Compound  Symmetry  Case  Functional  Remark  Highest zone-center phonon [cm⁻¹]
Ca2Si3O8  C2/m  on the lattice of Ca2Ge3O8  DFT-PBEsol  without LO-TO splitting  723
AlGa₂PSb₂  I4̄m2, #119  with the lattice vectors of Ga₂AlAsSb₂  PET-OMat-S (machine-learned potential)  without LO-TO splitting  233
Sn₇C  Pmm2, #25  uniaxial strain ε = -0.75% along [001]  SevenNet-l3i5 (machine-learned potential)  without LO-TO splitting  415
LiSrP  P4/nmm  -  PET-MAD-S 1.6 (machine-learned potential)  without LO-TO splitting  395